Calculated properties

MoSSe (P63mc, #186), free-standing 2D crystal, N = 5 layers by SevenNet-l3i5+D3(BJ) (machine-learned potential) -> energy of cleavage 0.5 J m⁻²
SnSb2Te4 (R-3m, #166), free-standing 2D crystal, number of layers: 1 by rev-vdW-DF2 (remark: doubtful) -> energy of cleavage 0.4 J m⁻²
CaAsTe3 (R-3, #148), free-standing 2D crystal, number of layers: 1 by PBE+D3(BJ) -> energy of cleavage 0.3 J m⁻²
graphite (carbon) (P63/mmc, #194), free-standing 2D crystal, number of layers: 1 by LDA -> energy of cleavage 0.1 J m⁻²
boron phosphide (P-6m2, #187), free-standing 2D crystal, number of layers: 1 by rev-vdW-DF2 -> energy of cleavage 0.3 J m⁻²
β-PbO (Pbcm), sheet, 4 layers by r²SCAN+rVV10 -> energy of cleavage 0.4 J m⁻²
1T-tin diselenide (P-3m1, #164), free-standing 2D crystal, N = 2 layers by PBE+D3(BJ) -> energy of cleavage 0.4 J m⁻²
MoSTe (P3m1, #156), free-standing 2D crystal, N = 2 layers by PBE+D3(BJ) -> energy of cleavage 0.7 J m⁻²
TaWS4 (Cm, #8), free-standing 2D crystal, number of layers: 1 by PBE+D3(BJ) -> energy of cleavage 0.6 J m⁻²
Mg2BrCl3 (C2/m, #12), free-standing 2D crystal, number of layers: 1 by PBE+D3(BJ) -> energy of cleavage 0.2 J m⁻²
CdI2-type magnesium chloride, free-standing 2D crystal, N = 3 layers by PBE+D3(BJ) -> energy of cleavage 0.2 J m⁻²
cadmium iodide (R-3m, #166), free-standing 2D crystal, number of layers: 1 by CHGNet 0.3.0+D3(BJ) (machine-learned potential) -> energy of cleavage 0.2 J m⁻²
AgP2VSe6 (C2, #5), free-standing 2D crystal, N = 2 layers by PBE+D3(BJ) -> energy of cleavage 0.3 J m⁻²
1T-titanium diselenide, free-standing 2D crystal, N = 2 layers by optB88-vdW -> energy of cleavage 0.4 J m⁻²
Sb2STe2 (R3m, #160), free-standing 2D crystal, N = 2 layers by LDA (remark: doubtful: it includes the strain energy of another functional's geometry) -> energy of cleavage 0.4 J m⁻²
In2TeSe (R3m, #160), free-standing 2D crystal, number of layers: 1 by PBE+D3(BJ) -> energy of cleavage 0.3 J m⁻²
antimony telluride (R-3m, #166), free-standing 2D crystal, number of layers: 1 by LDA -> energy of cleavage 0.3 J m⁻²
FeC2N2Te2 (C2/m, #12), free-standing 2D crystal, number of layers: 1 by LDA -> energy of cleavage 0.2 J m⁻²
GeSb2Te4 (R3m), sheet, 2 layers by rev-vdW-DF2 -> energy of cleavage 0.5 J m⁻²
bismuth telluride (R-3m, #166), free-standing 2D crystal, number of layers: 1 by MACE-MPA-0+D3(BJ) (machine-learned potential) -> energy of cleavage 0.5 J m⁻²
Ge5SiAsP5 (Cm), sheet, 2 layers by r²SCAN+D3(BJ) -> energy of cleavage 0.4 J m⁻²
MgH4ZnO4 (P2/m, #10), free-standing 2D crystal, number of layers: 1 by PBE+D3(BJ) -> energy of cleavage 0.6 J m⁻²
CdI2-type magnesium bromide (P-3m1, #164), free-standing 2D crystal, N = 2 layers by PBE+D3 -> energy of cleavage 0.3 J m⁻²
ReSSe (R3m, #160), free-standing 2D crystal, number of layers: 1 by PBE+D3(BJ) -> energy of cleavage 0.6 J m⁻²